{"formula": "Tl₃Cr₂SbSe₆", "sg": "C2/m, no. 12", "xc": "r²SCAN+rVV10", "average QTAIM charge of Tl [e]": 0.52, "average QTAIM charge of Cr [e]": 1.26, "average QTAIM charge of Sb [e]": 1.07, "average QTAIM charge of Se [e]": -0.86}
{"formula": "TiMoGe", "sg": "Pmmn, no. 59", "xc": "r²SCAN", "average QTAIM charge of Ti [e]": 1.27, "average QTAIM charge of Mo [e]": 0.01, "average QTAIM charge of Ge [e]": -1.28}
{"formula": "C₁₈H₆F₁₀", "sg": "P-1, no. 2", "xc": "r²SCAN+rVV10", "average QTAIM charge of C [e]": 0.35, "average QTAIM charge of H [e]": 0.07, "average QTAIM charge of F [e]": -0.67}
{"formula": "Cu₂Au₆Al", "sg": "C2/m, no. 12", "xc": "r²SCAN", "average QTAIM charge of Cu [e]": 0.36, "average QTAIM charge of Au [e]": -0.45, "average QTAIM charge of Al [e]": 1.95}
{"formula": "C8H10O8P2U", "sg": "P21/c", "xc": "r²SCAN+rVV10", "average QTAIM charge of U [e]": 3.15, "average QTAIM charge of H [e]": 0.19, "average QTAIM charge of C [e]": -0.21, "average QTAIM charge of P [e]": 3.66, "average QTAIM charge of O [e]": -1.34}
{"formula": "BaNiGe₃", "sg": "Cmcm, no. 63", "xc": "r²SCAN", "average QTAIM charge of Ba [e]": 1.23, "average QTAIM charge of Ni [e]": -0.39, "average QTAIM charge of Ge [e]": -0.28}
{"formula": "Mg₂Pd₄Pt₂P", "sg": "I4/mmm, no. 139", "xc": "r²SCAN", "average QTAIM charge of Mg [e]": 1.64, "average QTAIM charge of Pd [e]": -0.46, "average QTAIM charge of Pt [e]": -0.93, "average QTAIM charge of P [e]": 0.45}
{"formula": "Ba₈P₅", "sg": "C2/m, no. 12", "xc": "r²SCAN+rVV10", "average QTAIM charge of Ba [e]": 1.21, "average QTAIM charge of P [e]": -1.93}